First-principles data

1. HfO₂/SiO₂ on a Si(110) substrate, Si dangling bond (backed by three Si, a centre of the Pb family) near the interface, depth 0.9 Å in the Si, lower (110) face against SiO₂, interface 4: r2SCAN (remark: one site in one model; the same calculation in HSE06 failed its lab check) defect level (0/-1) above EV of silicon 0.76 eV
2. Si dangling bond (three O back bonds) near the SiO₂/Si(001) interface (model 4), 3.8 angstroms inside the SiO₂ (amorphous) from interface 1: TASK (remark: one site in one model; the same calculation in HSE06 missed its lab check) defect level (+1/0) above EV of silicon 0.74 eV
3. N vacancy with added S near the Si₃N₄/Si(001) interface, at a depth of 0.1 Å in the Si from interface 1: r2SCAN (remark: one site in one model; one charge is only metastable; the same calculation in HSE06 missed its lab check) defect level (+1/0) above EV of silicon 0.90 eV, defect level (0/-1) above EV of silicon 1.09 eV
4. interstitial H atom near the interface of a Si₄O₅N₂ layer on Si(001), distance to interface 1 = 4.3 Å, in a-Si₄O₅N₂, CN(N) = 1 at q = +1, CN(Si) = 1 at q = -1: r2SCAN (remark: one site in one model; one charge is only metastable; the same calculation in HSE06 missed its lab check) defect level (+1/0) above EV of silicon 1.31 eV, defect level (0/-1) above EV of silicon -0.64 eV